First-principles data

- CuS2Tb [No. 14]: DFT (r2SCAN) (remark: 4f levels left out) band gap pressure coefficient 2.3 meV/GPa, computed ∂Eg/∂(ln V) -0.20 eV, computed aV (lowest direct gap) -0.20 eV, bulk modulus 87.3 GPa
- Ge3La6Se14 [No. 143]: r2SCAN+rVV10 mean net atomic charge of La from Bader analysis 1.86 e, mean net atomic charge of Ge from Bader analysis 0.91 e, mean net atomic charge of Se from Bader analysis -0.99 e
- Ga10PtY2 [No. 139]: DFT (r2SCAN) ε2^inter(3 eV) 20, ε2^inter(5 eV) 6.9
- F4O2RbTc [No. 113]: r2SCAN+rVV10 shifted to the HSE06 gap ordinary refractive index at 589 nm 1.72, index of refraction for c-polarized light (589 nm) 1.70
- Au2Ge3 [No. 194]: DFT (r2SCAN) unscreened Drude ħω_p 5.95 eV, lowest plasmon excitation energy 14.01 eV, Q_LSP (−ε′/ε″) at 633 nm 0.82, solar absorptivity of the opaque material 25 %, luminous transmittance of a 10 nm thick film 18 %, spectral width of the hyperbolic regime 0.00 eV
- Sc3Y [No. 194]: DFT (r2SCAN) μ0M 0.30 T, Fermi-level spin polarization -7 %
- Ba2MnTe5Zr [No. 36]: r2SCAN+rVV10 C44 13.5 GPa, C55 27.7 GPa, C66 21.5 GPa
- Ba2CdReO6 [Fm-3m]: DFT (r2SCAN) valence-band effective DOS at 300 K 8.8e+20 cm^-3, separation of the two highest valence bands in the VBM spin channel 2.44 eV, energy offset to the valence-band maximum of the other spin channel 2.48 eV
- Na2O7TeU [No. 40]: r2SCAN shifted to the HSE06 gap E_onset (direct absorption, α = 1/μm) 3.92 eV, computed optical absorption onset relative to Eg 0.05 eV, E_onset (direct absorption, α = 10/μm) 4.28 eV, direct optical absorption coefficient α at λ = 589 nm 0.00 per μm, maximum theoretical PV efficiency for a 0.5-micrometer-thick absorber (direct absorption only) 0.1 %
- BaF6Sn2 [No. 15]: DFT (r2SCAN) C46 -6.2 GPa
- MgNb5O8 [No. 83]: DFT (r2SCAN) average Bader volume of Mg 7.5 Å3, average Bader volume of Nb 11.7 Å3, average Bader volume of O 13.4 Å3
- C2Li2O6Zn [No. 148]: DFT (r2SCAN) distance between the nearest carbon and oxygen atoms 1.29 Å, distance between the nearest lithium and oxygen atoms 1.96 Å, distance between the nearest zinc and oxygen atoms 2.09 Å